1. cubic CuHf3N4 in Pm-3m: r2SCAN ρ(300 K) 15 μΩ·cm
2. Lu2Si2O7 in C2/m: PBEsol θD from the mean sound velocity 464.7 K